KTl3Br4 (Cmmm) by r²SCAN shifted to the HSE06 gap + spin-orbit coupling => refractive index at 589 nm (along a) 2.23, refractive index at 589 nm (along b) 2.22, refractive index at 589 nm (along c) 2.22
BaLiKBr4 (P21/m) by r²SCAN+rVV10 => electron density of states mass 0.56 m_e, effective density of conduction states at 300 K 1e+19 per cm³, distance to the next conduction band 0.56 eV, hole mass 1.2 m_e, hole density of states mass 3.1 m_e, effective density of valence states at 300 K 1.3e+20 per cm³
Na4Ni5P6O22 (P21/c) by r²SCAN+U => hole mass (along c) 2.7 m_e, hole mass (along b) 12 m_e
RuRa2F8 (C2/m) by r²SCAN => field gradient Vzz (Ra) 28.9 ×10²¹ V/m², field gradient's asymmetry (Ra) 0.29, field gradient Vzz (Ru) 16.8 ×10²¹ V/m², field gradient's asymmetry (Ru) 0.03, quadrupole coupling size (Ru) 187 MHz, highest NQR line (Ru) 55.9 MHz
GaAu4Ag4 (I4/mmm) by r²SCAN => volume 17 Å³/atom
SrNi2Pt3 (P6/mmm) by r²SCAN => absorption of a small sphere in water (400 to 700 nm) 17 μm²/μm³, absorption of a small sphere in water (700 to 1350 nm) 4.0 μm²/μm³
Mn4VSc (R3m) by r²SCAN + spin-orbit coupling => orbital moments (spins along c, V) -0.026 μB, orbital moments (spins along a, V) -0.027 μB
Y8SbP3Te4 (R-3m) by r²SCAN+rVV10 (remark: metallic, and in good metals electrons carry most of the heat) => bulk over shear modulus 1.57, longitudinal sound speed 4.96 km/s, transverse sound speed 2.91 km/s, mean sound speed 3.23 km/s, Debye temperature 322 K, minimum lattice thermal conductivity 0.67 W/(m K)